DFT results

Within r2SCAN (VASP), Y on Ru's site at the intrinsic stacking fault on (111) in Ru in Fm-3m (remark: not checked against measurements) is found to have a segregation energy (on the site nearest the fault plane, negative if bound) of 0.890 eV and a segregation energy (on the lowest site near the fault, negative if bound) of -0.111 eV. Substitutional Tl on the Si site at the (5,3) triple Shockley stacking fault on the (0001) plane in SiC in #186 (4H polytype, Zhdanov stacking sequence running towards the silicon face, in the -1 charge state) was studied in HSE06 on r2SCAN geometries (VASP) (remark: not checked against measurements; uncertain by about 0.01 eV from the potential step across the fault), where its segregation energy (on the site nearest the fault plane, negative if bound, from the bulk's hexagonal site, from the side of the polar fault on which the guest's energy is lower) equals 0.131 eV and its segregation energy (on the lowest site near the fault, negative if bound, from the bulk's hexagonal site, from the side of the polar fault on which the guest's energy is lower) equals 0.052 eV. Substitutional Mn on the Cu site at the maximum of the generalized stacking fault energy (GSFE) curve for 1/2[1-10] slip on the (110) plane in Cu in #225 was studied in RPBE on r2SCAN geometries (remark: not checked against measurements), where its segregation energy (on the site nearest the fault plane, negative if bound) equals 0.052 eV and its segregation energy (on the lowest site near the fault, negative if bound) equals -0.042 eV.